First-principles data

PtCu2Al (space group F-43m), (110) face, 6.3 Å slab by EAM (force field) → surface energy 1.75 J/m²
Ti2AlC (space group R-3m), neutral Al-site vacancy (V_Al), 28-atom supercell, elemental reference states by DFT-r2SCAN → formation energy 2.33 eV
InGa4P2Sb3 (space group Cm), As on the Sb site (As_Sb) (next to 2 Ga and 2 In), 1 of 9 replaced by DFT-PBEsol → density of states within about 0.4 eV of the Fermi level 0.041 states/eV per atom
Mg2Rh3In (space group P4/mmm) by DFT-r2SCAN → formation energy -0.53 eV per atom
K6CuSi2O8 (space group P-1), S on the O site (S_O) (site 3 of 4), 12.5% S substitution by PBEsol+U+D3(BJ) → net spin moment of the cell 1 μB, largest spin moment on one atom 0.513 μB
USeO5 (space group P21/m) by BEEF-vdW (remark: doubtful: it includes the strain energy of another functional's geometry) → formation energy -2.09 eV per atom [experimental value: formation enthalpy -1522 kJ/mol (298.15 K)]
ZnAl (space group P4/mmm), Cd on the Zn site (Cd_Zn), 1 of 16 replaced by DFT-HSE06 → substitution energy 0.42 eV
Ca2Cr3O8 (space group C2/m), (110) face, 5.1 Å slab by PBEsol+SOC → density of states within about 0.2 eV of the Fermi level 0.369 states/eV per atom, largest spin moment on one atom 2.734 μB, largest orbital moment on one atom, in size 0.031 μB
ullmannite-type IrBiTe, (001) face, 9.8 Å slab by TASK → ionization potential 4.46 eV
LaRu2GeP (space group I4mm), (100) face, 6.2 Å slab by DFT (LDA) → density of states within about 0.2 eV of the Fermi level 0.842 states/eV per atom
Ta3MoAs3P (space group Cm), (010) face, 6.7 Å slab by DFT-PBEsol → work function 4.82 eV
YbAgBi (space group P63mc), Pb on the Bi site (Pb_Bi), 1 of 12 replaced by DFT-PBEsol (remark: doubtful: the average over energy may be far from the value at the Fermi level itself, and can even change the other way) → density of states within about 0.4 eV of the Fermi level 4.298 states/eV per atom
NiSeS (space group P213) by MS-B86bl → density of states within about 0.4 eV of the Fermi level 0.687 states/eV per atom
TiBi2FeO6 (space group R3), neutral Bi-site vacancy (V_Bi) (site 1 of 2), 30 atoms per supercell by DFT-HSE06 → mean outward shift of the defect site's first shell of neighbours 0.242 Å, largest shift of a host atom 0.345 Å
Hf2V2C3 (space group C2/m), (001) face, 10.0 Å slab by DFT-r2SCAN → net magnetic moment 0.21 μB per atom
Pt2AuCu9 (space group P4/mmm), neutral Cu vacancy (site 1 of 4), 48-atom cell, from the pure elements by DFT-PBEsol → formation energy 0.95 eV
CoNi7Si2Ge2 (space group Pm), Ga substituting for Si (next to 10 Ni), 1 in 4 by DFT (LDA) (remark: doubtful: it includes the strain energy of another functional's geometry) → substitution energy 0.58 eV
MnCo2Al (space group P4/mmm), neutral antisite Co on the Al sublattice (Co_Al), 32 atoms per supercell by r2SCAN+rVV10 → density of states within about 0.4 eV of the Fermi level 0.596 states/eV per atom, spin polarisation near the Fermi level 20.05 %, net spin moment of the cell 38.4 μB, largest spin moment on one atom 3.043 μB
Ba4Au5Ge3 (space group Cm), neutral Ba-site vacancy (V_Ba) (next to 6 Au, 1 Ba and 6 Ge), 36-atom supercell, elemental reference states by DFT-HSE06 (remark: doubtful: it includes the strain energy of another functional's geometry) → formation energy 2.93 eV
VAlF5 (space group Immm) by DFT-HSE06 → largest spin moment on one atom 2.426 μB
CoPdNi2 (space group P4/mmm) by DFT-r2SCAN → lattice constant a 2.586 Å, lattice constant c 7.037 Å, density 9.980 g/cm³, mean distance to the nearest neighbour 2.474 Å, shortest distance between two atoms 2.437 Å
SrAl (space group Cmcm), Cd on the Al site (Cd_Al) (4-fold site), 1 of 16 replaced by SCAN+rVV10 → density of states within about 0.4 eV of the Fermi level 0.676 states/eV per atom
Na2Ga2GeS6 (space group Fdd2), neutral Ga-site vacancy (V_Ga), 44 atoms per supercell by DFT-PBEsol (remark: doubtful) → computed widest gap near the Fermi level 1.262 eV [experimental value: undoped Na2Ga2GeS6 (orthorhombic, Fdd2): band gap 3.1 eV]
PtNi3 (space group I4/mmm) by r2SCAN+rVV10 → density of states within about 0.2 eV of the Fermi level 1.177 states/eV per atom, spin polarisation near the Fermi level -79.36 %, largest spin moment on one atom 0.868 μB
YNiGe2 (space group Cmcm), (100) face, 6.1 Å slab by r2SCAN+rVV10 (remark: doubtful: it includes the strain energy of another functional's geometry) → surface energy 1.61 J/m²
HfZrV4 (space group F-43m), neutral Hf-on-V antisite, 24-atom cell by DFT-r2SCAN → mean outward shift of the defect site's first shell of neighbours 0.188 Å, largest shift of a host atom 0.207 Å
TaPt2Pd (space group Pmmn), (001) surface, 14.5 Å film by HISS → density of states within about 0.2 eV of the Fermi level 0.319 states/eV per atom
BaY2O4 (space group Fd-3m), Cs on the Ba site (Cs_Ba), 1 of 8 replaced by r2SCAN+SOC → substitution energy 5.37 eV
ScZrBi, (001)-oriented film, ≈8-Å-thick layer with the outermost Sc substituted by Hf, indices in the ordered crystal's lattice basis by DFT-r2SCAN → work function 3.52 eV
Ba2CuO2F2 (space group I4/mmm), neutral O-site vacancy (V_O), 35-atom supercell, elemental reference states by DFT-HSE06 (remark: doubtful: it includes the strain energy of another functional's geometry) → formation energy 1.77 eV
Y5Pd4In (space group P4/mmm), (110) face, 7.4 Å slab by DFT-r2SCAN → surface energy 1.10 J/m²
UAuCu4 (space group F-43m), neutral Au-on-U antisite, 24-atom cell, from the pure elements by DFT-PBEsol (remark: not the ground state) → formation energy 0.38 eV